Simulation summary

Within DFT-PBEsol, Sn substituting for Sb in In2AlAs2Sb [P3m1] (under -1.6% of biaxial strain in the (0001) plane (on the ordered crystal's own axes), 1 in 4) (remark: doubtful) is found to have a substitution energy E$_{sub}$ of 0.35 eV.

Sb substituting for W in VWN2 [Pmm2] (1 in 8) was studied in PET-OMat-S (machine-learned potential), where its substitution energy E$_{sub}$ equals 4.67 eV.

Within DFT-PBE, an Al$_{Sn}$ center in SnLa$_{3}$ [#221] (1/8 substitution) is found to have a substitution energy E$_{sub}$ of 1.15 eV.

Fe substituting for Cr in TiCrC2 [R-3m] (1 in 7) was studied in rev-vdW-DF2 (remark: doubtful: it includes the strain energy of another functional's geometry), where its substitution energy E$_{sub}$ equals 1.04 eV.

A Ta$_{Mo}$ center in MoW$_{2}$S$_{6}$ [#1] (1/4 substitution) was studied in MACE-MPA-0+D3(BJ) (machine-learned potential), where its substitution energy E$_{sub}$ equals -0.45 eV.

P substituting for S (site 6 of 7) in NbMo3S7Se [P3m1] (1 in 21) was studied in MACE-MPA-0 (machine-learned potential) (remark: doubtful: it includes the strain energy of another functional's geometry), where its substitution energy E$_{sub}$ equals 1.72 eV.

Within DFT (LDA), Hf substituting for Zr in Zr2HCl [P-4m2] (1 in 16) (remark: doubtful: it includes the strain energy of another functional's geometry) is found to have a substitution energy E$_{sub}$ of 0.32 eV.

A Bi$_{Si}$ center (site 4 of 5) in Si$_{5}$C$_{3}$ [#6] (1/20 substitution) was studied in DFT (LDA), where its substitution energy E$_{sub}$ equals 3.94 eV.